## LiOH (P4/nmm), sheet, 2 layers
r2SCAN+D3(BJ) results
electron affinity: 0.64 eV

## monoclinic Sn5MgO6 (Pm, monoclinic), atomically thin sheet, 1 monolayer
PBE+D3(BJ) results
remark: doubtful
electron affinity: 2.25 eV

## orthorhombic Cd3SSeTe(010) slab (Imm2, orthorhombic), 8.9 Å thick film
PBE results
electron affinity: 4.28 eV

## HfO2 (P42/nmc), (100) surface, 5.3 Å film
optB88-vdW results
electron affinity: 2.50 eV
experiment: HfO2 (phase not stated): electron affinity = 2.5 eV

## rhombohedral InTlP2(11-20) slab (R3m, rhombohedral), 4.3 Å thick film
PBE results
electron affinity: 3.89 eV

## rhombohedral MoSnPtSe6 (R3, rhombohedral), atomically thin sheet, 1 monolayer
HSEsol results
remark: doubtful
electron affinity: 4.86 eV

## rhombohedral ordered InP0.5Sb0.5(11-20) slab (R3m, rhombohedral), 4.4 Å thick film
PBE results
electron affinity: 3.66 eV

## trigonal Ga3PAsSb(11-20) slab (P3m1, trigonal), 6.2 Å thick film
MS2 results
electron affinity: 4.75 eV